Within RPBE//rev-vdW-DF2, the reaction cyclo[CH(SiH)CHCHCHCH]* → cyclo[CH(Si)CHCHCHCH]* + H* on Si-terminated hexagonal MoSi2(10-11) (remark: not checked against measurements) is found to have a reaction energy (each species adsorbed separately) of -0.50 eV.
The ligand transfer F* + GaCl3 → Cl* + GaFCl2, which hands Cl to a top Al atom (originally bonded to 5 F) on α-AlF3(01-12) at its fivefold site (1.92 nm² cell) was studied in ωB97M-V//r2SCAN+rVV10 (remark: not checked against measurements; the ligand ends on another atom), where its reaction energy (from the separated reactants to the separated products) equals 0.68 eV.
Within ωB97M-V//r2SCAN+rVV10, the reaction O-[C5H13O2Si]* + HfCl4 → O-HfCl3* + [C5H13O2Si]Cl* at a full inhibitor layer of trimethoxy(propyl)silane (bound by Si(nPr)(OMe)3 + H* → SiC5H13O2* + CH4O; 2.0 per nm²) on non-crystalline TiO2 with 4.1 surface OH groups per square nanometer (1.46 nm² cell) (remark: not checked against measurements; one patch of a glass that a learned potential made) is found to have a reaction energy (from the separated reactants to the adsorbed products) of -0.67 eV.
The reaction O-H* + HfCpCl3 → O-Hf(C5H5)Cl2* + HCl (HfCpCl3 = trichloro(cyclopentadienyl)hafnium) on hydroxylated monoclinic ZrO2(-111), with 4.5 bridging OH per nm² (1.33 nm² cell) was studied in rev-vdW-DF2//r2SCAN+rVV10 (remark: not checked against measurements), where its reaction energy (from the separated reactants to the separated products) equals -1.36 eV.
the loss of one H atom from adsorbed CH2OH to the Mo(111) surface, leaving HCHO* and H* was studied in optB88-vdW//rev-vdW-DF2 (remark: not checked against measurements), where its reaction energy (each species adsorbed separately) equals -0.96 eV.
The reaction Mo(CO)6 → Mo(CO)5* + CO* at a full inhibitor layer of trimethylamine (bound by NMe3 → C3H8N* + ½ H2; 3.4 per nm²), less one molecule per cell, on bare W(110) slab (1.48 nm² cell) was studied in rev-vdW-DF2//r2SCAN+rVV10 (remark: not checked against measurements; the inhibitors move aside, over an unknown barrier), where its reaction energy (from the separated reactants to the adsorbed products) equals -3.66 eV.
Within r2SCAN+rVV10//rev-vdW-DF2, Mo(NH3)F4_ads → MoF4_ads + NH3_ads on Mo2N(001) (β phase, Mo/N surface termination) (remark: this method puts whole depositions too far uphill; may include the slab's own magnetism; the program warned about an electronic state) is found to have a reaction energy (each species adsorbed separately) of 0.00 eV.
Within RPBE//rev-vdW-DF2, the loss of one H atom from adsorbed CHCHCCHCH to the Ni(111) surface, leaving CHCHCCHC* and H* (remark: not checked against measurements) is found to have a reaction energy (each species adsorbed separately) of 0.17 eV.
Within r2SCAN+rVV10//rev-vdW-DF2, the transfer of one N(CH3)2 group from adsorbed Al(N(CH3)2)2(acac) to the Al/Rh-terminated RhAl(110) surface to leave adsorbed Al(N(CH3)2)(acac) (acac: acetylacetonate) (remark: this method puts whole depositions too far uphill) is found to have a reaction energy (each species adsorbed separately) of -0.31 eV.
Within rev-vdW-DF2, the reaction SiBr3* → SiBr2* + Br* on Si-terminated ZrSi2(021) (axes c < a < b) (remark: not checked against measurements) is found to have a reaction energy (each species adsorbed separately) of -0.83 eV.
Within HSE06-D3(BJ)//r2SCAN+rVV10, the reaction CH3O3S* + H2 → MeSO3H + H* at a full inhibitor layer of methanesulfonic acid (bound by MeSO3H + OH* → CH3SO3* + H2O; 3.6 per nm²) on non-crystalline Al2O3 with 7.2 surface OH groups per square nanometer (1.11 nm² cell) (remark: r2SCAN+rVV10 missed its lab check on layers' densities and losses; one patch of a glass that a learned potential made; the reference surface relaxed to a lower form; the slab has a lower form) is found to have a reaction energy (from the separated reactants to the adsorbed products) of 1.41 eV, a reaction energy (from the separated reactants to the separated products) of 2.75 eV and a desorption energy of the gaseous product of 1.33 eV.
The reaction Si-O + H2O → Si-OH + H-O of one molecule with one Si-O bond in amorphous SiO2 structure of typical density obtained via bond-switching moves (lowest found in a search over such bonds) was studied in rev-vdW-DF2 on r2SCAN+rVV10 geometries (remark: the same calculation in r2SCAN+rVV10 missed its lab check on reaction energies; the glass is a bond-switching model), where its reaction energy (from the free gas and the empty glass, negative if favourable) equals -0.74 eV.
Within r2SCAN+rVV10//rev-vdW-DF2, the loss of one F atom from adsorbed SiHF to the Rh(111) surface, leaving SiH* and F* (remark: not checked against measurements; the slab's lower magnetic state isn't used) is found to have a reaction energy (each species adsorbed separately) of 0.87 eV.
The reaction [C4H9S]* + HfCl4 → Cl* + [C4H9S]HfCl3 at a full inhibitor layer of butanethiol (bound by BuSH → C4H9S* + H*; 4.4 per nm²), less one molecule per cell, on bare NiSi(010) slab cut from the Pnma cell with b as its shortest edge (1.13 nm² cell) was studied in r2SCAN+rVV10 (remark: not checked against measurements; the reference layer relaxed to a lower form; the separated products may be too high; the slab has a lower form), where its reaction energy (from the separated reactants to the separated products) equals 0.88 eV.
The reaction Si-O + H2O → Si-OH + H-O of one molecule with one Si-O bond in amorphous SiOₓ with x = 1.75 (modelled as Si40O70) (at one 1.63 Å bond picked for a low transition state, with the attacked Si bonded to 4 O, and the leaving O to 2 Si at an angle of 137° to the bond) was studied in r2SCAN+rVV10 (remark: this method missed its lab check on reaction energies; the glass is a bond-switching model), where its reaction energy (from the free gas and the empty glass, negative if favourable) equals -0.39 eV.
The etch step F2(g) → F (on a further Si and a further Si) + F (on the site's neighbour Si), with the surface's Si-Si parted (the first reaction of F2 near the Si-Si back bond of (*Si)2(*SiH)SiH; biaxially strained by +2%) on (2×1)-reconstructed Si(100) surface with each dimer atom capped by a single H (1.23 nm² cell) was studied in rev-vdW-DF2//r2SCAN+rVV10 (remark: not checked against measurements), where its reaction energy (from the separated reactants to the product) equals -5.52 eV.
Within r2SCAN+rVV10, the reaction HfI4 → HfI3* + I* at a full inhibitor layer of butanethiol (bound by BuSH → C4H9S* + ½ H2; 6.1 per nm²), less one molecule per cell, on bare Cu(111) slab (1.48 nm² cell) (remark: not checked against measurements; includes a rearrangement of the surface; the inhibitors move aside, over an unknown barrier) is found to have a reaction energy (from the separated reactants to the adsorbed products) of -0.24 eV.
the reaction CoCp(CO)2* → CoCp(CO)* + CO* on Si-terminated CoSi2(111) was studied in r2SCAN+rVV10//rev-vdW-DF2 (remark: this method puts whole depositions too far uphill), where its reaction energy (each species adsorbed separately) equals -1.06 eV.
Within RPBE//rev-vdW-DF2, the reaction CH3NH2* → CH3* + NH2* on N/Ti-terminated TiN(100) (remark: not checked against measurements) is found to have a reaction energy (each species adsorbed separately) of 0.10 eV.
Within rev-vdW-DF2, the reaction NH2N* → NH2* + N* on Ru(10-15) (remark: not checked against measurements) is found to have a reaction energy (each species adsorbed separately) of -2.01 eV.
Within r2SCAN on r2SCAN+rVV10 geometries, the reaction Se-Se + HF → Se-F + H-Se of one molecule with one Se-Se bond in GeSe2 (amorphous) (lowest found in a search over such bonds) (remark: the same calculation in r2SCAN+rVV10 missed its lab check on reaction energies; a learned potential made the glass) is found to have a reaction energy (from the free gas and the empty glass, negative if favourable) of 0.89 eV.
the reaction CH3NH* → CH3N* + H* on Al/Ni-terminated NiAl(110) was studied in RPBE//rev-vdW-DF2 (remark: not checked against measurements), where its reaction energy (each species adsorbed separately) equals -0.13 eV.
Within rev-vdW-DF2, the reaction CHC* → CH* + C* on Si-terminated MnP-type RhSi(011) (axes b < a < c) (remark: not checked against measurements) is found to have a reaction energy (each species adsorbed separately) of 1.56 eV.
Within optB88-vdW//rev-vdW-DF2, the reaction CN* → C* + N* on Si-terminated tetragonal WSi2(112) (remark: not checked against measurements; the surface itself rearranges) is found to have a reaction energy (each species adsorbed separately) of -0.25 eV.